Simulation summary

LAK on r2SCAN geometries predicts that an O atom (bonded to 1 In, 1 Ga and 1 Zn; 3.16 Å from the defect) at an O vacancy (charge +2; the missing O was bonded to 1 In, 1 Ga and 1 Zn; nearest metals Zn at 2.3 Å, In at 2.6 Å, Ga at 2.7 Å, Zn at 3.2 Å and In at 3.4 Å) in InGaZnO4 in the amorphous phase (remark: such values missed their lab check; a learned potential made the glass) has a C_Q (e²qQ/h) of ¹⁷O of 5.16 MHz.